Computed values

We ran rev-vdW-DF2//r2SCAN+rVV10 on the etch step (*O)2(*S)SiF + HF(g) + NH3(g) → (*O)(*S)SiF2 + *OH + NH3(g) (HF breaking the Si-O back bond, with NH3 as the proton's relay; S in place of one of the site's O neighbours) on hydroxylated α-cristobalite SiO₂(101) with 4.9 single silanols per nm² (cell area 1.63 nm²) (remark: not checked against measurements; a better way to the gas may need less; the product is barely a minimum) and found that its desorption energy of the gaseous reaction product is 0.50 eV.

When Fe(NO)₂⁻ formation through loss of neutral CO in DEA to gaseous Fe(CO)(NO)₂ is calculated with r2SCAN-D4//ωB97X-D3(BJ) (remark: not checked against measurements), the thermodynamic threshold (T = 0 K) is 0.04 eV.

We ran HSE06 on Gd_Mo in 2H-molybdenum diselenide (remark: the carriers may be the host's own; not checked against measurements) and found that its zero-phonon line (ZPL) for electron capture at q = 0 is 1.13 eV, its structural relaxation energy after a defect of charge 0 captures an electron is 0.03 eV, its free-to-bound emission peak (radiative electron capture, initial q = 0) is 1.10 eV and its PL FWHM (300 K, electron capture, initial charge 0) is 0.09 eV.

When a single Sc_Si defect in the first atomic layer of Co/Si-terminated CoSi(100) is calculated with BEEF-vdW on rescaled rev-vdW-DF2 geometries (remark: the same calculation in rev-vdW-DF2 missed its lab check on pure metals; the clean slab may be magnetic), the reaction energy ΔE for host + Sc(s) → Sc-substituted host + Si(s) is -0.26 eV.

When wurtzite AlN with B on 16.7% of the cation sites and Gd on 16.7% of the cation sites (stress-free, one quasi-random Al32B8Gd8N48 cell) is calculated with HSE06 on r2SCAN+rVV10 geometries (remark: this method missed its lab check; 4f levels left out), the computed band gap E_g (counting any defect levels) is 3.38 eV.

We ran ωB97M-V//ωB97X-D3(BJ) on the reactant-side complex (gas-phase protolysis, Rh(NH₂)F₅ + NH₃ → Rh(NH₂)₂F₄ + HF) (doublet state) (remark: not checked against measurements; spin-contaminated) and found that its H − H(separated reactants) at 298 K is -130.5 kJ mol⁻¹.

When the Sr_Hf-Si_Hf associate in HZO in Pc (polar orthorhombic phase, Hf and Zr in alternate (001) planes, charge -2, atom: O with 1 Si at 1.66 Å, 1 Zr at 2.16 Å and 1 Sr at 2.46 Å, 1.7 Å from the defect) is calculated with PBEsol ΔSCF on r2SCAN geometries (remark: such values missed their lab check), the ΔE_B(O 1s) relative to the same site in the perfect lattice is 0.13 eV and the ΔE_B(O 1s) relative to the perfect-crystal O site average is -0.10 eV.

When the etch step (*Si)2SiBr2 → the surface without it + SiBr2(g) (SiBr2 leaving; once the site has reacted with 1 Br2) on (2×1) Si(100) with Br on every dimer atom, one each (cell area 1.18 nm²) is calculated with transition-state theory on HSE06-D3(BJ)//r2SCAN+rVV10 (remark: r2SCAN+rVV10 missed its lab check on barriers; includes the strain of a crowded layer; one ligand starts as a bridge to another atom; other bonds change too), the log10 of the rate constant of the barrier-crossing step at 25 °C, with k in s⁻¹ is -5.7, the log10 of the rate constant of the barrier-crossing step at 250 °C, with k in s⁻¹ is 2.4 and the log10 of the rate constant of the barrier-crossing step at 600 °C, with k in s⁻¹ is 6.7.

When the reaction Rh(Cp)* → Rh(cyclo[CCHCHCHCH])* + H* on Al/Rh-terminated RhAl(110) precovered with 2.0 Al(CH3) per nm² (A = 1.01 nm²) is calculated with r2SCAN+rVV10//rev-vdW-DF2 (remark: the same calculation in rev-vdW-DF2 missed its lab check on clean surfaces' barriers), the activation energy from the adsorbed reactant is 1.13 eV and the coverage-induced shift of the transition-state energy from its clean-surface value, both relative to the gas phase is -1.29 eV.

We ran r2SCAN-D4/SMD//B3LYP-D4 on the aqueous cleavage of the Si-Si bond of SiH(SiH3)2-SiH3 (a cluster model of silicon) by F⁻ (2 further explicit waters, etchant at 1 mol/L, associative path) (remark: this method missed its lab check) and found that its relative Gibbs energy of the pre-reactive complex (25 °C, separated reactants as zero) is 26.6 kJ mol⁻¹, its G(TS1) − G(separated reactants) for Si–F formation at 25 °C is 49.9 kJ mol⁻¹, its relative Gibbs energy of intermediate 1 (adduct, 25 °C, separated reactants = 0) is 42.5 kJ mol⁻¹, its G_rel of the second TS (Si–Si bond rupture, 25 °C, zero at the isolated reactants) is 104.4 kJ mol⁻¹, its Gibbs free energy of the second intermediate (bond cleaved, new group on the central atom) relative to the separated reactants at 25 °C is 88.6 kJ mol⁻¹ and its ΔG(TS3) vs. separated reactants (Si–O formation, H transfer, 25 °C) is 92.9 kJ mol⁻¹.

When an O atom (bonded to 4 In; 3.86 Å from the defect) at interstitial H (charge +1; as a hydroxyl; nearest metals Zn at 2.4 Å, In at 2.6 Å, Zn at 2.7 Å, In at 2.7 Å and In at 2.8 Å) in a-In-Zn-O (cation ratio In:Zn = 5:1) is calculated with r2SCAN (remark: not checked against measurements; a learned potential made the glass; without the cell's charged background, about 0.2 eV higher per unit of positive charge; with the core hole its sign may differ), the O 1s binding energy shift without final-state effects, relative to the O average in the defect-free film is 0.01 eV and the change in the atom's initial-state O 1s binding energy on introducing the defect is 0.11 eV.

We ran rev-vdW-DF2//r2SCAN+rVV10 on the reaction AlMe2* → AlMe* + Me* (further dissociation; following AlMe3 → AlMe2* + Me*; the grafted Al is bonded to three Pt of the surface) on bare Pt(111) (1.07 nm² cell) (remark: not checked against measurements; a ligand had already left the adsorbed group, unlike in the equation; its electronic state is in doubt; the starting fragment isn't quite the equation's; the starting surface has a lower form) and found that its E_a (relative to the path's starting point) is 1.44 eV and its energy barrier of the reverse step is 0.56 eV.

We ran r2SCAN ΔSCF on an O atom (neighbours Ga at 1.94 Å (which has 4 O), Zn at 2.06 Å (4 O), In at 2.20 Å (5 O), In at 2.40 Å (5 O); 2.63 Å from the defect) at an O vacancy (charge +2; the missing O was bonded to 3 In; nearest metals In at 2.2 Å, In at 2.5 Å, In at 3.1 Å, Ga at 3.5 Å and In at 3.5 Å) in amorphous multicomponent oxide with In, Ga and Zn cations in a mole ratio of 3:1:1 (remark: not checked against measurements; a learned potential made the glass; without the cell's charged background, about 0.2 eV higher per unit of positive charge) and found that its oxygen 1s core-level binding energy minus its mean value in the film without defects is 0.61 eV.

We ran r2SCAN + harmonic transition-state theory on an O vacancy near the interface of SiO2 on the polar faces of 4H-SiC (5.2 Å into the amorphous SiO2 from interface 1, the Si face, (0001), of 4H-SiC against SiO2, total charge +1, reaction: Si-H-Si → Si-Si + H on a nearby anion) (remark: one path at one site in one model; only H's modes are counted; no tunnelling; not checked against measurements) and found that its H/D KIE for the forward step at 125 °C is 1.7 and its H/D KIE for the forward step at 400 °C is 1.5.

When I bound to the Ni vacancy in orthorhombic nickel monosilicide in Pnma (I coordinated by 5 Ni and 4 Si, one Si displaced from its lattice site onto the Ni sublattice) is calculated with r2SCAN+rVV10 on rescaled r2SCAN geometries (remark: not checked against measurements; the lowest interstitial has a host atom off its site, which may take a high barrier to reach; the small cell strains the interstitial, raising its energy), the interstitial I–vacancy binding energy without zero-point correction (positive = attractive) is 2.27 eV and the I–vacancy binding energy (relative to interstitial I, positive for attraction, with r2SCAN ZPE correction) is 2.27 eV.

We ran r2SCAN on amorphous LaAlO₃ with one added Ti atom (charge state +1, averaged over the lowest-energy site in each cell) (remark: a learned potential made the glass; charge or spin leaves the guest in some cells) and found that its net atomic charge of Ti from Bader analysis is 1.27 e and its total spin moment of the cell is 2 μB.